Calculated properties

Q: What does r2SCAN give for Mg4Rh2PtAu (R-3m)?
A: The shortest Mg–Pt bond length is 2.66 angstrom, the shortest Mg–Rh bond length is 2.68 angstrom and the shortest Mg–Au bond length is 2.73 angstrom.

Task: estimate the r2SCAN+U result for EuAmZrVO6 (Cm).
Answer: shortest V–O bond length 2.01 angstrom, shortest Zr–O bond length 2.08 angstrom, shortest Am–O bond length 2.41 angstrom and shortest Eu–O bond length 2.41 angstrom

Q: What does r2SCAN give for CaRu2C2 (Fddd)?
A: The shortest Ru–C bond length is 2.00 angstrom and the shortest Ca–C bond length is 2.84 angstrom.

Q: What does r2SCAN give for K2GeO3 (Cmc21)?
A: The shortest Ge–O bond length is 1.73 angstrom and the shortest K–O bond length is 2.66 angstrom.